Crystal & Symmetry & System & Method & Remark & Result \\
\hline
[Pd(C$_{2}$H$_{4}$NO$_{2}$)$_{2}$](aq) & - & square planar, singlet, ligand bound by 2 amine N and 2 carboxyl O; ligand, in any protonation state: glycinate & ωB97M-V/SMD//B3LYP-D4 with no outer waters & - & IAO charge on Pd 0.91 e; mean intrinsic atomic orbital charge per glycinate ligand -0.45 e; charge of the most positive hydrogen atom in the intrinsic atomic orbital basis 0.351 e \\
a shorted capacitor of wurtzite Al0.67Sc0.33N (0001) between Pt(111) electrodes & - & 8 cation planes thick, ordered alloy with zigzag chains of the rarer cation, fcc Pt strained to fit the film, abrupt single-domain model, with Sc in place of all the outermost cations at its top interface, polarized away from the top interface & LDA on r2SCAN+rVV10 geometries & not checked against measurements & ΔΦ$_{Bn}$ (top interface, vs. stoichiometric interface) 0.39 eV \\
the reaction RhH(PF3)4* → Rh(PF3)4* + H* on Rh(111) precovered with 5.7 NH per nm² & - & 1.57 nm² cell & rev-vdW-DF2 & this method missed its lab check on clean surfaces' barriers; an adsorbed state may be short-lived & activation energy from the adsorbed reactant 0.08 eV \\
wurtzite AlN & #186 & Ca$_\text{Al}$–Ge$_\text{Al}$ pair, charge +1, spin 1/2, about C1 symmetry, nucleus: Al with 4 N at 1.86 to 1.90 Å, 1.9 Å from the atom with the most spin, the lower in isotropic coupling's size of 2 such & r2SCAN on HSE06 geometries & the isotropic part lacks core polarization & a$_{iso}$(²⁷Al) -26.3 MHz; b(²⁷Al) = (A$_{∥}$ − A$_{iso}$)/2 0.52 MHz \\